## Sb<sub>2</sub>Te<sub>3</sub>, freestanding sheet
r2SCAN results
EA: 4.12 eV